S8Ta2VW (space group Pmm2), chlorine substitutional on sulfur (Cl_S) (next to 1 Ta and 2 V), site fraction 1/16 by v2-sregTM → mean density of states in a window of roughly ±0.4 eV centred on EF 0.413 states/eV per atom, spin polarization around the Fermi energy -19.33 %, net spin magnetization integrated over the cell 2.618 μB, max. atomic spin moment ms 0.959 μB
MgAg12Sn3 (space group P4/mmm), neutral Ag vacancy (site 4 of 5), 32-atom cell by r²SCAN-L → mean density of states in a window of roughly ±0.4 eV centred on EF 0.331 states/eV per atom